DFT results

Crystal	Space group	Case	Theory	Remark	A_iso(²⁹Si) [MHz]	²⁹Si dipolar hyperfine coupling T (A∥ = a_iso + 2T) [MHz]
4H-silicon carbide	-	N interstitial (N(i)), 4H polytype, charge 0, spin 1/2, about Cs symmetry, nucleus: Si with 4 C at 1.79 to 1.88 Å, 1.79 Å from the atom with the most spin, mean of 2 alike	HSE	the isotropic part lacks core polarization	35.3	0.96
beta-silicon nitride	-	substitutional P on the N site (PN), charge -1, spin 1/2, on the N site with 3 Si at a mean 1.74 Å, about C1 symmetry, nucleus: Si with 4 N at 1.73 to 1.75 Å, 3.16 Å from the atom with the most spin	DD-PBE0 on HSE06 geometries	this charge is never the stable one; the isotropic part lacks core polarization	-82.0	-3.70
diamond cubic silicon	Fd-3m	Mo interstitial (Mo(i)), charge +1, spin 1/2, about C3v symmetry, nucleus: Si with 4 Si at 2.34 to 2.39 Å and 1 Mo at 2.49 Å, 2.49 Å from the atom with the most spin	HSE	sensitive to the k-mesh; rough, as it's sensitive to the k-mesh; the isotropic part lacks core polarization	46.4	-0.65
quartz (silica)	P3221	substitutional Sn on the Si site paired with an O interstitial (Sn(Si)–O(i)), charge +1, spin 1/2, about C1 symmetry, nucleus: Si with 4 O at 1.59 to 1.62 Å, 5.17 Å from the atom with the most spin	r2SCAN on HSE06 geometries	the isotropic part lacks core polarization	0.53	-0.13